According to DFT-r2SCAN, Li7(NH)3(NH2) (Pna21) has an electron occupation of the 2p subshell per nitrogen atom of 4.7, a normalized first moment of the occupied N 2p projected density of states about the VBM of -2.06 eV, an electron occupation of the 1s subshell per hydrogen atom of 0.4 and a normalized first moment of the occupied H 1s projected density of states about the VBM of -5.53 eV.

According to r²SCAN+U+rVV10, Cs2KCrCl6 (Fm-3m) has an electron occupation of the 5p subshell per cesium atom of 6.0, a normalized first moment of the occupied Cs 5p projected density of states about the VBM of -5.99 eV, an electron occupation of the 3p subshell per potassium atom of 6.0, a normalized first moment of the occupied K 3p projected density of states about the VBM of -11.26 eV, an electron occupation of the 3d subshell per chromium atom of 4.4 and a normalized first moment of the occupied Cr 3d projected density of states about the VBM of -1.70 eV.